## PtAlF6 (space group C2/m)
PBEsol+SOC results
DOS within ~0.2 eV of E_F: 0.683 states/eV per atom

## Mg3N2 (space group P63/mmc), -0.75% biaxial strain in the (0001) plane
HSE06 results
unit cell dimension a: 3.428 Å
lattice constant c: 12.11 Å
ρ: 2.721 g/cm³
mean nearest-neighbour distance: 2.058 Å
minimum first-shell distance around N: 1.979 Å
distance from N to its farthest first-shell neighbor: 2.201 Å
measured: unstrained Mg3N2 (Ia-3): density = 2.712 g/cm³ (298 K)

## SnPtS3Te (space group P3m1)
HSE06+D3(BJ) results
cell volume per atom: 21.2 Å^3/atom

## CsLiMgO2 (space group C2/m)
HSE06 results
ΔH_f: -1.91 eV atom⁻¹

## BSi2As (space group I-42d)
HSE06 results
unit cell dimension a: 5.071 Å
lattice constant c: 10.02 Å
ρ: 3.657 g/cm³
mean nearest-neighbour distance: 2.112 Å
minimum first-shell distance around As: 2.383 Å
distance from As to its farthest first-shell neighbor: 2.383 Å

## Mo2IrSi3 (space group P4/mmm)
HSE06 results
remark: without LO-TO splitting
highest optical phonon frequency at Γ: 383 cm^-1

## Nb5MoC3N3 (space group P3m1)
HSE06 results
ΔH_f: -0.82 eV atom⁻¹

## LaLuNb2O8 (space group I-4)
MVS results
calculated direct gap E_g,dir: 4.705 eV